| formula | symmetry | case | functional | remark | surface energy γ [J m-2] | measured |
|---|---|---|---|---|---|---|
| (10-10) rhombohedral gallium trifluoride surface | - | 4.3-Å-thick slab | PBEsol | - | 0.46 | - |
| (001) monoclinic GeSiTi surface | C2/c | 10.9-Å-thick slab | PBE | - | 1.66 | - |
| (111) bcc indium metal surface | - | 5.5-Å-thick slab | LDA | doubtful: it includes the strain energy of another functional's geometry | 0.49 | In (I4/mmm): mean surface energy 0.63 J/m² (generally measured just below melting point) |
| CrTe | Fm-3m | (001) surface, 8.6 Å film | r2SCAN+rVV10 | doubtful: it includes the strain energy of another functional's geometry | 0.53 | - |
| (11-20) hexagonal HSeY surface | P-6m2 | 5.7-Å-thick slab | PW91 | - | 1.09 | - |
| (11-20) trigonal SeSn3Te2 surface | P-3m1 | 8.9-Å-thick slab | r²SCAN | doubtful: it includes the strain energy of another functional's geometry | 0.22 | - |
| (100) anatase-type zirconium oxide surface | - | 10.1-Å-thick slab | AM05 | doubtful: it includes the strain energy of another functional's geometry | 0.99 | ZrO2 (amorphous): mean surface energy 0.7 J/m² (surface enthalpy, derived from calorimetric data) |
| RuO2 | P42/mnm | (100) surface, 6.7 Å film | PBE | doubtful: it includes the strain energy of another functional's geometry | 1.40 | - |
| orthorhombic LaGaO3 | Pnma | (100) surface, 8.3 Å film | PBEsol | - | 1.18 | - |
| (101) tetragonal strontium iron arsenide surface | I4/mmm | 7.5-Å-thick slab | LDA | doubtful: it includes the strain energy of another functional's geometry | 1.46 | - |
| (10-10) rhombohedral AlCu surface | R-3m | 4.8-Å-thick slab | PBE | doubtful: it includes the strain energy of another functional's geometry | 1.02 | - |
| (11-20) trigonal BeSSe2Zn2 surface | P3m1 | 7.6-Å-thick slab | PBEsol+D3(BJ) | doubtful: it includes the strain energy of another functional's geometry | 0.58 | - |
| Ca3BN3 | P4/mmm | (110) surface, 12.6 Å film | SevenNet-l3i5 (machine-learned potential) | - | 0.53 | - |
| (110) cubic BiLiMg surface | F-43m | 4.6-Å-thick slab | PET-OMat-S (machine-learned potential) | doubtful: the cells may differ in a second way, such as a distortion that only some of them made, so their differences needn't come from the stated change | 0.18 | - |
| CuPt-ordered GaAlAs2 | R3m | (11-20) surface, 6.0 Å film | PBE | doubtful: it includes the strain energy of another functional's geometry | 0.67 | - |
| (001) orthorhombic ordered Mg0.8Zn0.2O surface | Immm | 7.5-Å-thick slab | MACE-MPA-0 (machine-learned potential) | - | 2.06 | - |
| (100) tetragonal lutetium nickel borocarbide surface | I4/mmm | 5.1-Å-thick slab | MACE-MPA-0 (machine-learned potential) | - | 2.08 | - |
| Fe3Co2 | Fmmm | (010) surface, 7.9 Å film | EAM (force field) | - | 1.71 | - |
| (100) tetragonal ordered PbS0.5Se0.5 surface | P4/nmm | 6.4-Å-thick slab | PET-OMat-S (machine-learned potential) | - | 0.42 | - |
| (010) orthorhombic IrPtSi2 surface | Pmc2_1 | 18.2-Å-thick slab | PBE | - | 2.06 | - |
| Ga4AlPAs4 | Imm2 | (100) surface, 4.0 Å film | PBEsol+D3 | doubtful: it includes the strain energy of another functional's geometry | 0.81 | - |
| (11-20) rhombohedral calcium carbodiimide surface | R-3m | 5.6-Å-thick slab | SevenNet-0 (machine-learned potential) | - | 0.60 | - |
| (100) tetragonal GaIn2P3 surface | I-4m2 | 8.2-Å-thick slab | SevenNet-0 (machine-learned potential) | - | 0.55 | - |
| (110) orthorhombic GaNb2Rh surface | Pmmm | 9.3-Å-thick slab | MACE-MPA-0 (machine-learned potential) | - | 1.77 | - |
| (11-20) rhombohedral ordered Ga0.5Al0.5Sb surface | R3m | 6.6-Å-thick slab | PBEsol | doubtful: it includes the strain energy of another functional's geometry | 0.62 | - |
| (110) monoclinic aluminium tantalate surface | C2/m | 7.2-Å-thick slab | LDA | doubtful: it includes the strain energy of another functional's geometry | 1.01 | - |
| (010) monoclinic CoF4Li surface | P2_1/c | 4.8-Å-thick slab | PBE+U | not the ground state; doubtful: it includes the strain energy of another functional's geometry | 0.48 | - |
| (001) monoclinic aluminum orthophosphate surface | P2_1 | 13.4-Å-thick slab | MACE-MPA-0 (machine-learned potential) | - | 0.98 | - |
| (001) tetragonal germanium oxide surface | I4_1/amd | 6.8-Å-thick slab | PET-OMat-S (machine-learned potential) | - | 1.68 | - |
| In2NP | Pmn21 | (100) surface, 5.7 Å film | PBEsol | - | 0.87 | - |
| (10-10) hexagonal NaSbSn surface | P6_3mc | 3.7-Å-thick slab | PBEsol | - | 0.44 | - |
| Ti2IrNiGe2 | Pmn21 | (100) surface, 7.7 Å film | r²SCAN | - | 2.17 | - |